formula, space group, functional, alloy formation enthalpy from the Imm2 parent compounds In4GaAs5 and In4GaSb5 [meV/atom]
ordered In0.8Ga0.2Sb0.6As0.4, #8, DFT-LDA, 20.78